Simulation summary

[DD-PBE0 on HSE06 geometries] zinc-blende SiC, Mo_Si, 3C polytype, charge +1, spin 1/2, about D2d symmetry, nucleus: Si with 4 C at 1.88 to 1.89 Å, 5.34 Å from the atom with the most spin, mean of 8 alike (remark: the isotropic part lacks core polarization): ²⁹Si isotropic hf coupling (Axx + Ayy + Azz)/3 = -1.47 MHz, ²⁹Si dipolar hyperfine coupling T (A∥ = a_iso + 2T) = -0.11 MHz